Simulation summary

crystal; symmetry; system; theory; remark; result; experiment
rhombohedral YOF; R-3m; interstitial W; r2SCAN with HSE06 band edges; further charges may be stable; "number of unpaired electrons in the +6 charge state 0.00; number of unpaired electrons in the +4 charge state 2; number of unpaired electrons in the +3 charge state 1; number of unpaired electrons in the +2 charge state 0.00; number of unpaired electrons in the +1 charge state 1; number of unpaired electrons in the 0 charge state 0.00"; -
Ag2BeSnSe4; I-42m; Sn on Ag's site, in the growth that favours it most; r2SCAN+rVV10 with HSE06 band edges; further charges may be stable; E_form (EF at midgap) 1.52 eV; -
Bi₂OS₂; P4/nmm; self-trapped hole; r2SCAN+rVV10; no self-trapped carrier was found; energy gain upon self-trapping 0.00 eV; -
Tl₂Pb(SeO₄)₂; R3̄m; vacant O site, 6c position, (x, y, z) = (0, 0, 0.32), μi fixed by equilibrium with the crystal's decomposition products; r2SCAN+rVV10 with HSE06 band edges; "further charges may be stable; The perfect crystal gains by a distortion that a defect or a carrier set off in another calculation, so it is probably unstable at 0 K, and these numbers are for the undistorted form"; E_form (EF at midgap) -0.05 eV; -
InGa₂N₃; Cmc2₁; vacant N site, on the 4a site, fractional coordinates 0, 0.19, 0.59; r2SCAN with HSE06 band edges; -; "number of unpaired electrons in the +3 charge state 0.00; number of unpaired electrons in the +2 charge state 1; number of unpaired electrons in the +1 charge state 0.00"; -
Hf₆Rh₇Al₁₆(111) slab; Fm3̄m; top layer 3 Al, then Rh₄Al₂; r2SCAN; -; work function Φ 4.43 eV; -
Sr₄Hf₃SnO₁₂; P1̄; N-for-O substitution, on the 2i (0.22, 0.28, 0.46) site; r2SCAN with HSE06 band edges; -; "ε(0/1+) − Ev 1.48 eV; donor ionization energy (0/1+) 4.45 eV; acceptor ionization energy (1−/0) 2.25 eV; Ec − ε(1−/0) 3.68 eV"; -
LiTiF₅; C2/c; O-for-F substitution, Wyck. 4e, frac. coords [0, 0.93, 0.25]; r2SCAN with HSE06 band edges; further charges may be stable; 300 K emission peak width (FWHM) for capture of a CBM electron by the 0 charge state 0.99 eV; -
Fe₄Al₃; I4/mmm; neutral vacant Al site, 4e site (0, 0, 0.29), under Al-rich conditions; r2SCAN; -; "ΔEf without atomic relaxation 2.31 eV; variation of the total magnetic moment 1 Bohr magnetons"; -
Cu₂Zn₀.₂₅Mn₀.₇₅SiS₄; Pmn2₁; random alloy; r2SCAN; -; "mixing energy 0.4 meV atom⁻¹; mixing enthalpy interaction parameter 0.018 eV per shared site; net spin magnetic moment per atom 0.00 μ_B/atom; ρ 3.87 g/cm³; (V − V_Vegard)/V_Vegard 0.0 %"; -
ThPb₃; Pm3̄m; -; r2SCAN; -; closest Th–Pb contact distance 3.46 Å; -
ZnMn2O4; I41/amd; -; r2SCAN+U; -; computed E_gap 1.48 eV; band gap = 1.7 eV (spinel, p-type)
diamond cubic Si; Fd-3m; B on Si's site next to a vacancy of Si; HSE06; shallow levels aren't counted; "highest stable charge state 1 e; min. stable charge state -1 e"; -
BaAgP₃O₉; P2₁2₁2₁; H in an interstitial position; r2SCAN with HSE06 band edges; -; "ε(1−/1+) − Ev 3.09 eV; Ec − ε(1−/1+) 2.03 eV"; -
MgCuP; Pnma; Al-for-Mg substitution; HSE06; further charges may be stable; "ε(0/1+) − Ev 0.49 eV; donor ionization energy (0/1+) 0.00 eV"; -
SnGeO₄; Cmmm; Ge-on-Sn antisite; DD-RSH-CAM; -; "ε(0/1+) − Ev 1.70 eV; donor ionization energy (0/1+) 2.57 eV"; -
BaSeO₃ (barium selenite); P2₁/m; (001)-oriented surface, top layer O, then Se; r2SCAN; -; E_surf 0.29 J/m²; -
Sr₂MgH₆; P3̄m1; Al-for-Mg substitution, assuming phase equilibrium with the bulk decomposition products; r2SCAN with HSE06 band edges; -; "energy of formation for net charge +1 with the electron chemical potential at the VBM -1.88 eV; energy of formation for net charge 0 with the electron chemical potential at the VBM 1.81 eV; energy of formation for net charge -1 with the electron chemical potential at the VBM 5.58 eV"; -
Bi₂Te₃ (bismuth telluride); C2/m; Sn-for-Bi substitution, 4i, frac. coords. 0.23 0 0.69, growth conditions minimizing the defect's E_form; r2SCAN+rVV10 with HSE06 band edges; -; "energy of formation for net charge +1 with the electron chemical potential at the VBM 0.84 eV; energy of formation for net charge -1 with the electron chemical potential at the VBM 1.44 eV"; -
BaSrCa₂S₄(001) slab; Imma; top layer BaCaS₂, then S, from the bulk band edges; HSE06; -; electron affinity 1.74 eV; -
Dy₄Te₃S₄; C2/m; vacant S site, Wyckoff position 4g (0, 0.28, 0); r2SCAN+rVV10 with HSE06 band edges; further charges may be stable; "zero-phonon line for hole capture in charge state +1 1.33 eV; relaxation energy for hole capture in charge state +1 0.73 eV; average phonon energy for hole capture in charge state +1 13 meV; lower-bound Huang-Rhys factor for capture of a hole by the defect with charge +1 58.6; classical barrier ΔEb for non-radiative hole capture in the +1 charge state 0.12 eV; emission peak energy for radiative hole capture in charge state +1 0.59 eV"; -
Ba2ZrTiO6; Fm-3m; (210) surface, ending in half a plane of Ba2O2 over ZrTiO4, from the bulk band edges; r2SCAN; -; valence band maximum below the vacuum level 5.19 eV; -
Ba₅V₅O₁₄(011̄1) slab; P3̄m1; top layer Ba, then O, from the bulk band edges; r2SCAN; -; valence band maximum below the vacuum level 2.03 eV; -
AgCuIn₂Te₂Se₂(110) slab; C2; top layer Cu, then Se, from the bulk band edges; HSE06; -; electron affinity 4.77 eV; -